{"formula": "tin diselenide (SnSe2)", "case": "two-dimensional structure, under an in-plane biaxial strain of +1.2%", "xc": "HSE06@PBE", "calculated minimum direct energy gap [eV]": 1.736}
{"formula": "Hf3Ge2", "sg": "No. 127", "case": "+3.6% axial strain in the [110] direction", "xc": "DFT (PBEsol)", "cell volume per atom [Å³ per atom]": 19}
{"formula": "Ga3PAs2", "sg": "No. 9", "xc": "GFN1-xTB (tight binding)", "cell volume per atom [Å³ per atom]": 23}
{"formula": "tin(II) iodide (SnI2)", "case": "two-dimensional structure", "xc": "DFT (PBEsol)", "ionization potential (IP) [eV]": 5.8}
{"formula": "In2AlP2As", "sg": "No. 44", "case": "-3% axial strain in the [010] direction", "xc": "HSE06@PBE", "calculated VBM–CBM gap [eV]": 1.7}
{"formula": "PtNi2", "sg": "No. 139", "case": "ε = +1.6% along [110], all other strain components zero", "xc": "DFT (PBE)", "electronic DOS in a window of about ±0.2 eV centered on the Fermi energy [states/eV per atom]": 1.589, "Fermi velocity averaged over the Fermi surface [10⁵ m/s]": 2.809, "spin polarization near the Fermi level [%]": -70.69, "largest local spin magnetic moment μ_spin [μB]": 0.717, "strain energy per atom [meV atom⁻¹]": 2.888, "uniaxial stress σ (positive in tension) [GPa]": 4.729}
{"formula": "ZrTi3O8", "sg": "No. 12", "case": "biaxially strained by -1% in the (001) plane", "xc": "rigid-ion Morse (force field)", "cell volume per atom [Å³ per atom]": 11}
{"formula": "MgZnO2", "sg": "No. 156", "case": "ε = +3% along [0001], all other strain components zero", "xc": "DFT (PBEsol)", "remark": "without LO-TO splitting", "ω_max(Γ) [cm^-1]": 512}
{"formula": "CoNiSi4", "sg": "No. 123", "case": "biaxially strained by -1.5% in the (001) plane", "xc": "GFN1-xTB (tight binding)", "strain energy per atom [meV atom⁻¹]": 2.435, "mean in-plane normal stress in the tension-positive convention [GPa]": -1.674}
{"formula": "Te2SiO6", "sg": "No. 14", "xc": "PW91", "calculated VBM–CBM gap [eV]": 3.4}
{"formula": "RhCu", "sg": "No. 221", "xc": "PET-OMat-S (machine-learned potential)", "isotropic shear modulus μ (Hill approximation) [GPa]": 35.86, "Young's modulus (Voigt–Reuss–Hill average) [GPa]": 100.6, "C11 [GPa]": 173.9, "C12 [GPa]": 172.8, "C44 [GPa]": 117.0, "Poisson's ratio (Voigt–Reuss–Hill average)": 0.403}
{"formula": "Sc2AlBiO6", "sg": "No. 146", "xc": "DFT (PBE)", "density [g/cm^3]": 5.739, "avg. NN distance rNN [angstrom]": 2.022, "length of lattice vector a [angstrom]": 5.390, "unit-cell edge length c [angstrom]": 14.56, "⟨d⟩ from the Al site to its 6 NNs [angstrom]": 1.978}